Computed values

| Formula | Space group | Functional | Result |
|---|---|---|---|
| HfPdPtAu | I-4m2 | r²SCAN | plasma frequency 4.8 eV; rms Fermi velocity 0.72 ×10⁶ m/s; electron–phonon coupling-weighted log-average phonon energy ħω_log 13 meV; Allen–Dynes root-mean-square phonon frequency ω2 14 meV; Eliashberg function moment 2∫ω α²F(ω) dω 33 meV²; phonon energy ħω where cumulative λ(ω) reaches λ/2 13 meV |
| C49 ZrSi2 | - | r²SCAN | a-axis plasma energy 4.0 eV; b-axis plasma energy 2.7 eV; ħω_p,c 4.3 eV |